{"compound": "HfZrTi2O8", "space_group": "P2", "method": "PBE", "remark": "doubtful", "hole mass (harmonic mean over directions) [m_e]": 1.744}